orthorhombic Zr$_6$Rh$_5$Pt intermetallic [Immm, orthorhombic] by r2SCAN -> absorptive part of the interband relative permittivity at 3 eV 11, absorptive part of the interband relative permittivity at 5 eV 12